With DFT (PBEsol), we obtain for a neutral vacant Sc site in AsScSe [I4/mmm, no. 139] (supercell size: 30 atoms, reference: pure elements) (remark: doubtful) a defect formation enthalpy ΔHf of 5.27 eV.
With MS-B86bl, we obtain for a neutral vacant Se site (site 3 of 3) in Cl2PdSe6 [P2_1/c, no. 14] (supercell size: 36 atoms, reference: pure elements) (remark: doubtful: it includes the strain energy of another functional's geometry) a defect formation enthalpy ΔHf of 0.31 eV.